DFT results

- CaLaCu₄ intermetallic (space group Imm2): DFT-PBEsol elastic-constant Debye temperature T_D 244.9 K
- MgCd₄Se₅ (magnesium cadmium selenide) (space group R3m): HISS elastic-constant Debye temperature T_D 204.6 K